Relaxed structures from a DFT study of the reaction SiH3Cl* → SiH2Cl* + H* on Si-terminated IrSi(011) (axes b < a < c) precovered with 8.9 Cl per nm²

They can include metastable forms and reference structures, such as a clean host or a free molecule. Learned potentials proposed many of the starting structures, and made any amorphous part.

A slab (Cl14Ir48Si48), relaxed in rev-vdW-DF2 with the first 48 atoms held:
110
Lattice="13.176 0 0 -5.5698 11.9409 0 0 0 25" pbc="T T F"
Si 6.923 2.416 6
Si -0.296 2.818 6
Si 2.237 5.401 6
Si 8.194 5.803 6
Si -2.449 8.386 6
Si 3.507 8.788 6
Si 6.04 11.371 6
Si -1.179 11.774 6
Ir 0.398 0.6 6.788
Ir 4.62 2.107 6.788
Ir 8.888 3.585 6.788
Ir -0.066 5.092 6.788
Ir 4.201 6.571 6.788
Ir 8.423 8.078 6.788
Ir -0.485 9.556 6.788
Ir 3.737 11.063 6.788
Ir 6.696 0.194 7.05
Ir 10.963 1.672 7.05
Ir 2.009 3.179 7.05
Ir 6.277 4.657 7.05
Ir -2.677 6.164 7.05
Ir 1.59 7.643 7.05
Ir 5.812 9.15 7.05
Ir -3.096 10.628 7.05
Si 2.703 0.961 7.837
Si 8.66 1.364 7.837
Si 11.193 3.947 7.837
Si 3.973 4.349 7.837
Si 6.506 6.932 7.837
Si -0.713 7.334 7.837
Si 1.82 9.917 7.837
Si 7.777 10.319 7.837
Si 12.434 0.724 8.916
Si 5.215 1.126 8.916
Si 7.747 3.709 8.916
Si 0.528 4.111 8.916
Si 3.061 6.694 8.916
Si 9.018 7.096 8.916
Si -1.625 9.68 8.916
Si 4.331 10.082 8.916
Ir 10.131 0.415 9.704
Ir 1.222 1.894 9.704
Ir 5.444 3.401 9.704
Ir 9.712 4.879 9.704
Ir 0.758 6.386 9.704
Ir 5.025 7.864 9.704
Ir -3.929 9.371 9.704
Ir 0.339 10.849 9.704
Ir -1.384 2.976 9.949
Ir 2.839 4.498 9.881
Ir 2.432 8.947 9.88
Ir 3.33 0.003 9.992
Ir 7.533 1.505 9.961
Ir 7.125 5.983 9.983
Ir -1.85 7.49 9.986
Ir 6.652 10.476 9.995
Si 3.514 2.3 10.711
Si -1.189 5.281 10.744
Si 4.828 5.632 10.745
Si 0.154 8.62 10.737
Si 9.509 2.663 10.767
Si 7.304 8.267 10.786
Si 2.628 11.214 10.771
Si -4.513 11.613 10.759
Si 6.092 2.5 11.824
Si 8.654 5.112 11.841
Si -3.292 8.491 11.847
Si -0.74 11.016 11.841
Si 5.178 11.448 11.829
Si 0.129 2.103 11.859
Si 1.418 5.481 11.898
Si 3.936 8.061 11.861
Ir 2.137 3.252 12.445
Ir 1.629 7.795 12.474
Ir 6.768 0.296 12.569
Ir 11.009 1.785 12.566
Ir 6.341 4.764 12.592
Ir 5.873 9.25 12.621
Ir -3.044 10.743 12.642
Ir -0.519 4.309 12.716
Ir 3.695 5.829 12.746
Ir -2.576 6.288 12.66
Ir 4.158 1.337 12.787
Ir 8.424 2.877 12.846
Ir 7.486 11.788 12.774
Ir 7.957 7.346 12.85
Ir -0.941 8.816 12.852
Ir 3.273 10.341 12.865
Si 1.867 1.077 13.623
Si 4.223 3.629 13.633
Si -0.217 6.566 13.62
Si 8.959 0.672 13.7
Si 10.436 3.961 13.653
Si 5.668 6.915 13.667
Si 8.1 9.626 13.696
Si 1.087 9.816 13.726
Cl 5.515 0.612 14.686
Cl 11.828 0.804 14.683
Cl 7.138 3.811 14.718
Cl 4.647 9.597 14.744
Cl -2.18 9.765 14.734
Cl 9.369 6.639 14.755
Cl 1.794 1.166 15.683
Cl 4.032 3.77 15.682
Cl 10.655 3.848 15.707
Cl 0.093 6.372 15.652
Cl 5.714 6.802 15.733
Cl 8.822 0.715 15.765
Cl 1.141 9.743 15.789
Cl 7.972 9.686 15.76
